DFT results

With r²SCAN, we obtain for a neutral Mo-on-S antisite (next to 2 Mo and 1 W) in TaWMo2S8 [Pmm2] (24-atom cell) a density of states within about 0.4 eV of the Fermi level of 0.224 states/eV per atom.

Calculations on a Pb_Sn center (next to 6 Au) in intermetallic AuCuSn2 [P-6m2, hexagonal] (1 out of 16) with GGA-PBEsol (remark: doubtful) yield a density of states within about 0.4 eV of the Fermi level of 0.315 states/eV per atom.